DFT results

When glassy ZrO<sub>2</sub>-TiO<sub>2</sub>-La<sub>2</sub>O<sub>3</sub> (molar ratio 54.1:37.8:8.1) is calculated with r2SCAN+rVV10 (remark: a learned potential made the glass), the density is 5.133 g/cm³, the Young's modulus is 121 GPa, the mean coordination of the cations is 6.37, the mean bond length is 2.144 Å and the formation energy is -3.58 eV/atom.
We ran r2SCAN+rVV10 on glassy Al<sub>2</sub>O<sub>3</sub>-SiO<sub>2</sub> (molar ratio 50.4:49.6) (remark: a learned potential made the glass) and found that its density is 2.842 g/cm³, its Young's modulus is 114 GPa, its mean coordination of the cations is 4.28, its mean bond length is 1.747 Å and its formation energy is -3.10 eV/atom.
We ran a learned potential on amorphous Si35Ta35La30 oxynitride with 40% N and found that its density is 6.062 g/cm³, its number density is 69.84 atoms/nm³ and its mean coordination of the cations is 5.477.
When glassy Si<sub>0.9</sub>Mg<sub>0.1</sub>O<sub>1.18</sub>N<sub>0.48</sub> is calculated with r2SCAN+rVV10 (remark: a learned potential made the glass), the density is 2.604 g/cm³, the Young's modulus is 111 GPa, the mean coordination of the cations is 4.06, the mean bond length is 1.716 Å and the formation energy is -2.32 eV/atom.